A Ga atom (bonded to 4 O; 3.81 Å from the defect) at an O vacancy holding one H (charge -1; as H on metal; the missing O was bonded to 1 Ga and 3 Zn; nearest metals Zn at 1.8 Å, Zn at 1.9 Å, Ga at 2.3 Å, Zn at 2.4 Å and Zn at 3.3 Å) in a-Ga-Zn-O (cation ratio Ga:Zn = 1:2) was studied in r²SCAN (remark: such values missed their lab check; a learned potential made the glass; metals trap two of the electrons, and in HSE06 such forms are almost never as stable as charge +1; includes a lasting rearrangement of the glass; the sign means little, as η is near 1), where its quadrupole coupling C_Q of ⁷¹Ga equals -11.0 MHz and its field-gradient asymmetry η equals 0.90.